Computed values

Task: estimate the r2SCAN result for TaO2Br (Cmcm).
Answer: net magnetic moment 0.00 μB per atom

Task: estimate the r2SCAN+rVV10 result for orthorhombic ordered PdI2.5Br0.5 (Fdd2).
Answer: net magnetic moment 0.00 μB per atom

Task: estimate the r2SCAN+rVV10 result for tetragonal ordered Cs0.5Rb1.5O (P-4m2).
Answer: net magnetic moment 0.00 μB per atom

Q: What does r2SCAN give for triclinic Be2O7Sb2 (P-1)?
A: The net magnetic moment is 0.00 μB per atom.

Q: What does r2SCAN+U give for Ca2CoZr2O7 (C2/c)?
A: The net magnetic moment is 0.00 μB per atom.

Task: estimate the r2SCAN result for Ca2Cr2O5 (Ima2).
Answer: net magnetic moment 0.00 μB per atom

Task: estimate the r2SCAN result for hexagonal BFe3P2Ta3 (P-62m).
Answer: net magnetic moment 0.00 μB per atom

Q: What does r2SCAN give for orthorhombic calcium heptafluorotantalate (Imma)?
A: The net magnetic moment is 0.00 μB per atom.

Q: What does r2SCAN give for Ni2PdO3 (P-3m1)?
A: The net magnetic moment is 0.00 μB per atom.

Q: What does PBE give for orthorhombic dihydrogen monoxide (Cmc2_1)?
A: The net magnetic moment is 0.00 μB per atom.

Q: What does r2SCAN+U give for Cs4Ti3F13 (I-4m2) (remark: the magnetic order is undecided)?
A: The net magnetic moment is 0.15 μB per atom.

Q: What does r2SCAN+rVV10 give for orthorhombic BaFSb (Pnma)?
A: The net magnetic moment is 0.00 μB per atom.